an independent-particle absorption spectrum with spin-orbit coupling (PBE, with HSE06's shift) gives LuO₈S₂Tl in R-3 (gap: HSE06, wavelength: 589, thickness: 500) a Abbe number with spin-orbit coupling of 52.0.